Calculated properties

Compound  Space group  Theory  Result
orthorhombic LaRhO₃  -  r²SCAN  nearest neighbours (Rh–O) 2.05 Å; nearest neighbours (La–O) 2.36 Å
BaAu2GeTe4  I222  r2SCAN+rVV10  formation energy -0.56 eV per atom
B2 LuAu  Pm-3m  r²SCAN  interband ε2 (3 eV) 6.7; interband ε2 (5 eV) 6.1
Ag₆MgS₄  P4₂/nmc  r2SCAN shifted to the HSE06 gap  calculated onset above band gap 0.54 eV; onset of direct absorption at 10 per μm 3.06 eV; direct absorption at 589 nm 1.1 per μm; efficiency of an ideal solar cell 0.5 μm thick by direct absorption 14.0 %
Y₂Ni₄CuGe₃  P4̄m2  r²SCAN  wavelength (dip in reflectance) 400 nm; reflectance (dip in reflectance) 36 %
CaPtZn₂Ge  Imm2  r²SCAN  interband ε2 (0.5 eV) 60; interband ε2 (0.75 eV) 47; interband ε2 (1 eV) 23; interband ε2 (1.25 eV) 20; interband ε2 (1.5 eV) 13; interband ε2 (2 eV) 11
HfTiRu₂  P4/mmm  r²SCAN  nearest neighbours (Ti–Ru) 2.69 Å; nearest neighbours (Hf–Ru) 2.77 Å
MgV₂Se₄  C2/m  r²SCAN  bulk modulus 64 GPa
Na₂Ti(BO₃)₂  C2/m  r²SCAN  quadrupole coupling size (Ti) 13.2 MHz; highest NQR line (Ti) 2.82 MHz; field gradient Vzz (B) 2.69 ×10²¹ V/m²; field gradient's asymmetry (B) 0.00; quadrupole coupling size (B) 2.64 MHz; highest NQR line (B) 1.32 MHz
Mg₄ScNb₃N₈  R3̄m  r²SCAN  bulk modulus 212 GPa
CrRh5Pt2  I4/mmm  r²SCAN  field gradient Vzz (Cr) -1.16 ×10²¹ V/m²; field gradient's asymmetry (Cr) 0.00; quadrupole coupling size (Cr) 4.20 MHz; highest NQR line (Cr) 2.10 MHz
Sc₅Pt₉Si₇  P6̄  r²SCAN  plasma frequency 1.39 eV; rms Fermi velocity 2.67 ×10⁵ m/s; resistivity times mean free path 69.9 ×10⁻¹⁶ Ω m²; lowest plasma frequency 1.13 eV; highest plasma frequency 1.80 eV; resistivity times mean free path along best axis 42.7 ×10⁻¹⁶ Ω m²
Sr₂Cu₃P₄  Ibam  r²SCAN  reflectance (450 nm) 41 %; reflectance (550 nm) 37 %; reflectance (633 nm) 35 %; reflectance (650 nm) 34 %
Sr₂IrSi₂  C2/m  r²SCAN  nearest neighbours (Ir–Si) 2.36 Å; nearest neighbours (Sr–Si) 2.99 Å
TaCoSi  Pnma  r²SCAN  interband ε2 (0.5 eV) 32; interband ε2 (0.75 eV) 28; interband ε2 (1 eV) 32; interband ε2 (1.25 eV) 40; interband ε2 (1.5 eV) 36; interband ε2 (2 eV) 24
Sr₂AgCuSe₂F₂  P4̄m2  r²SCAN  density 5.86 g/cm³
FeNbTe₂  P2₁/c  r2SCAN+rVV10  colour CIELAB (L*) 70; colour CIELAB (a*) 0.00; colour CIELAB (b*) 0.00; colour CIELAB (C*) 1
MgPdGa₆  C2/m  r²SCAN  formation energy -0.14 eV per atom
Ru₅Rh₇  Cmmm  r²SCAN  nearest neighbours (Ru–Rh) 2.62 Å; nearest neighbours (Rh–Rh) 2.64 Å
In₂NpBr₆  P2₁/c  r2SCAN+U  electrons per atom (filled shells, In 5s) 2.0; band centre from the valence band top (filled shells, In 5s) -2.01 eV; electrons per atom (filled shells, In 5p) 0.8; electrons per atom (filled shells, Np 6d) 2.2; electrons per atom (filled shells, Np 5f) 3.8; band centre from the valence band top (filled shells, Np 5f) -1.63 eV
ZnMnIn2Br6  P1  r2SCAN+U+rVV10  field gradient Vzz (Zn) -2.99 ×10²¹ V/m²; field gradient's asymmetry (Zn) 0.97; quadrupole coupling size (Zn) 8.83 MHz; highest NQR line (Zn) 2.35 MHz; field gradient Vzz (Mn) 2.78 ×10²¹ V/m²; field gradient's asymmetry (Mn) 0.96
Sn₃GeS₆  P2₁/m  r2SCAN+rVV10  distance to the next valence band 0.28 eV
TcTeS  F-43m  r²SCAN  field gradient Vzz (Tc) -2.07 ×10²¹ V/m²; field gradient's asymmetry (Tc) 0.00; quadrupole coupling size (Tc) 6.45 MHz; highest NQR line (Tc) 1.08 MHz; field gradient Vzz (Te) -7.52 ×10²¹ V/m²; field gradient's asymmetry (Te) 0.00
Cs₅LiFe₂F₁₂  R3̄m  HSE06  calculated least direct gap 5.35 eV